Relaxed structures from a DFT study of gaseous Pt(MeCp)Me2(NH2); name: amidodimethyl(methylcyclopentadienyl)platinum

They can include metastable forms and fragments. An ion may have rearranged or come apart. Learned potentials proposed many of the starting structures.

The neutral form of Pt(MeCp)Me2(NH2) (8 C, 15 H, 1 N and 1 Pt atoms, singlet), relaxed in ωB97X-D3(BJ):
25
pbc="F F F"
Pt 0.404 0.143 0.196
C -1.393 0.99 -0.987
C -1.527 -0.429 -1.045
C -2.615 -1.235 -0.408
C -0.366 -0.953 -1.689
C 0.479 0.151 -2.057
C -0.154 1.35 -1.624
H -2.124 1.679 -0.566
H -2.322 -1.456 0.635
H -3.564 -0.679 -0.396
H -2.768 -2.185 -0.939
H -0.177 -2.006 -1.897
H 1.427 0.086 -2.59
H 0.224 2.361 -1.77
C 1.033 1.689 1.384
H 0.191 2.374 1.567
H 1.845 2.242 0.888
H 1.404 1.32 2.351
C 2.267 -0.637 0.541
H 2.472 -0.713 1.619
H 2.328 -1.644 0.099
H 3.037 0.003 0.085
N -0.251 -0.802 1.847
H 0.43 -1.501 2.133
H -0.281 -0.148 2.625

The cation of Pt(MeCp)Me2(NH2) (8 C, 15 H, 1 N and 1 Pt atoms, charge +1, doublet), relaxed in ωB97X-D3(BJ):
25
pbc="F F F"
Pt 0.172 -0.525 0.323
C 0.099 0.339 -1.666
C -1.107 0.81 -1.022
C -1.457 2.237 -0.744
C -1.895 -0.336 -0.722
C -1.231 -1.503 -1.244
C -0.022 -1.087 -1.854
H 0.894 0.972 -2.062
H -0.559 2.844 -0.565
H -1.975 2.655 -1.622
H -2.13 2.325 0.12
H -2.858 -0.323 -0.211
H -1.599 -2.528 -1.19
H 0.71 -1.731 -2.34
C 0.821 1.107 1.431
H -0.074 1.662 1.743
H 1.462 1.731 0.796
H 1.385 0.787 2.315
C 2.185 -1.032 0.401
H 2.558 -0.996 1.431
H 2.283 -2.052 0.007
H 2.752 -0.324 -0.217
N -0.088 -1.492 1.976
H 0.567 -1.463 2.751
H -0.894 -2.077 2.166

The anion of Pt(MeCp)Me2(NH2) (8 C, 15 H, 1 N and 1 Pt atoms, charge -1, doublet), relaxed in ωB97X-D3(BJ):
25
pbc="F F F"
Pt 0.963 0.04 0.617
C -0.838 0.879 -0.502
C -1.856 -0.155 -0.565
C -2.734 -0.563 0.585
C -1.806 -0.736 -1.82
C -0.807 -0.054 -2.612
C -0.253 0.946 -1.833
H -0.983 1.773 0.117
H -2.143 -1.054 1.378
H -3.237 0.307 1.044
H -3.515 -1.27 0.258
H -2.409 -1.591 -2.149
H -0.516 -0.313 -3.634
H 0.528 1.648 -2.138
C 1.494 1.987 1.077
H 1.296 2.688 0.244
H 2.546 2.109 1.392
H 0.86 2.317 1.927
C 2.558 -0.62 1.746
H 2.507 -0.224 2.778
H 2.599 -1.725 1.815
H 3.515 -0.274 1.312
N 0.722 -1.743 -0.114
H 1.397 -2.49 -0.008
H 0.114 -1.882 -0.918

The neutral form of Pt(MeCp)Me(NH2) (7 C, 12 H, 1 N and 1 Pt atoms, doublet), relaxed in ωB97X-D3(BJ):
21
pbc="F F F"
Pt 0.237 0.279 0.81
C -1.258 1.032 -0.838
C -0.705 -0.254 -1.136
C 0.104 -0.621 -2.346
C -1.179 -1.165 -0.125
C -2.006 -0.437 0.784
C -1.998 0.929 0.376
H -1.077 1.944 -1.407
H 0.792 -1.449 -2.121
H 0.704 0.235 -2.69
H -0.552 -0.937 -3.173
H -0.981 -2.236 -0.097
H -2.493 -0.841 1.67
H -2.514 1.746 0.88
C 2.065 -0.607 0.568
H 2.694 -0.515 1.467
H 2.594 -0.138 -0.278
H 1.938 -1.68 0.351
N 1.038 1.328 2.213
H 0.58 2.115 2.646
H 2.017 1.271 2.446

The cation of Pt(MeCp)Me(NH2) (7 C, 12 H, 1 N and 1 Pt atoms, charge +1, singlet), relaxed in ωB97X-D3(BJ):
21
pbc="F F F"
Pt 0.23 0.332 0.697
C -1.461 0.961 -0.738
C -0.692 -0.197 -1.211
C 0.062 -0.272 -2.496
C -0.904 -1.263 -0.279
C -1.641 -0.741 0.816
C -2.035 0.632 0.486
H -1.515 1.924 -1.247
H 0.818 -1.068 -2.468
H 0.548 0.685 -2.729
H -0.648 -0.5 -3.309
H -0.487 -2.267 -0.359
H -1.937 -1.286 1.714
H -2.62 1.289 1.131
C 1.773 -0.899 1.277
H 2.365 -0.449 2.085
H 2.418 -1.078 0.405
H 1.353 -1.85 1.63
N 1.252 1.735 1.394
H 2.155 1.609 1.832
H 0.965 2.705 1.368

The anion of Pt(MeCp)Me(NH2) (7 C, 12 H, 1 N and 1 Pt atoms, charge -1, singlet), relaxed in ωB97X-D3(BJ):
21
pbc="F F F"
Pt -0.609 -0.133 -0.544
C 0.29 0.833 1.296
C 1.182 -0.076 0.63
C 1.664 -1.407 1.142
C 1.66 0.622 -0.528
C 1.292 2.023 -0.389
C 0.485 2.161 0.72
H -0.181 0.633 2.263
H 2.571 -1.287 1.764
H 1.905 -2.084 0.308
H 0.888 -1.892 1.755
H 2.404 0.232 -1.227
H 1.526 2.806 -1.115
H -0.041 3.067 1.03
C -2.502 -0.591 0.057
H -2.708 -0.212 1.075
H -2.656 -1.688 0.071
H -3.254 -0.155 -0.628
N -1.279 -0.568 -2.407
H -0.559 -1.089 -2.901
H -2.08 -1.195 -2.373
